[HSE06 hybrid DFT] SnZn₂AuCa in I4mm, #107: cell volume per atom = 21.9 A^3/atom
[PET-OMat-S (machine-learned potential)] AlInSc₂N₄ in R3m, #160: G_VRH = 115.6 GPa, E_Hill = 289.0 GPa, elastic constant C11 = 364.7 GPa, elastic constant C12 = 125.3 GPa, elastic constant C13 = 87.69 GPa, elastic constant C33 = 402.1 GPa
[DFT (PBEsol)] TiCu3 in Pmmn (remark: without LO-TO splitting): top zone-centre optical mode = 278 1/cm
[r2SCAN meta-GGA] B₃Al₂As₄Sb in R3m, #160: wavenumber of the lowest-lying optical phonon at the Brillouin zone centre (negative if imaginary) = 58.33 1/cm
[DFT (PBEsol)] SnTi in P6₃/mmc, #194: cell volume per atom = 21.4 A^3/atom
[r2SCAN meta-GGA] CdPbBaO₂Cl₂ in Cm, #8: cell volume per atom = 23.1 A^3/atom
[N12] RhLuF₆ in R3̄, #148 (remark: doubtful): hole effective mass mh* harmonically averaged over directions = 4.813 m0
[r2SCAN meta-GGA] Pb2ScNbO6 in P4/mmm (remark: without LO-TO splitting): top zone-centre optical mode = 751 1/cm
[HSE06 hybrid DFT] InYNa₂O₄ in P2/m, #10: conduction-band effective mass = 0.34 m0
[rVV10] Cd₄Br₅Cl₃ in Pm, #6 (remark: doubtful): hole effective mass mh* harmonically averaged over directions = 1.882 m0
[DFT (PBEsol)] CsYSnCl6 in P312, -1.5% biaxial strain in the (0001) plane: one-third of the trace of the high-frequency dielectric tensor = 2.929, long-wavelength index of refraction (isotropic average) = 1.712, ne − no = -0.169
[vdW-DF-cx] AlGaHgTe₄ in I4̄, #82: computed bandgap energy = 1.06 eV
[BEEF-vdW] Al₂La₂SeS₃ in Cm, #8: conduction-band effective mass = 0.57 m0
[DD-r2SCANH] LuAlO₃ (LuAP) in Imma, #74: computed direct band gap = 7.508 eV
[HSE06 hybrid DFT] NbTi₂Si₂ in P4/mbm, #127, -3% [110] uniaxial strain: wavenumber of the lowest-lying optical phonon at the Brillouin zone centre (negative if imaginary) = 122.9 1/cm
[DFT-LDA] GaAuYMg in F4̄3m, #216: cell volume per atom = 19.2 A^3/atom
[DFT (PBEsol)] Ti₄SiSn in C2/m, #12: longitudinal wave speed cL in a polycrystal = 6.034 km/s, S-wave velocity of the polycrystalline material = 3.120 km/s, Debye temperature from elastic constants = 409.3 K
[r2SCAN meta-GGA] PbSiS4 in I-4: density = 3.795 g/cc, mean nearest-neighbour (NN) spacing = 2.190 Å, lattice parameter along the a axis = 5.813 Å, cell length c = 9.414 Å, average Pb-site bond length (4 nearest neighbors) = 2.538 Å
[SevenNet-l3i5 (machine-learned potential)] InNiPdZn in F4̄3m, #216: heat of formation = -0.31 eV per atom
[vdW-DF3-opt1] Sn₂Ge₂S₂TeSe in Pm, #6: conduction-band effective mass = 0.27 m0
[HISS] CuPdHfY in F4̄3m, #216: cell volume per atom = 19.5 A^3/atom
[MACE-MPA-0 (machine-learned potential)] AlGaBAs₃ in Imm2, #44: cell volume per atom = 20.2 A^3/atom
[r2SCAN+rVV10] Ta2W2Ti in I4mm: D(E) averaged from about 0.2 eV below to about 0.2 eV above EF = 1.168 states/eV per atom
[DFT-LDA] IrNbP in P6̄2m, #189, using the ZrIrP cell parameters: D(E) averaged from about 0.2 eV below to about 0.2 eV above EF = 0.674 states/eV per atom